DFT results

At the r²SCAN level, Th2SbN2 (I4/mmm) shows a formation energy of -1.75 eV/atom.
At the r²SCAN+D4 level, C12N2Br2F8 (P21/c, No. 14) shows a formation energy of -0.49 eV/atom.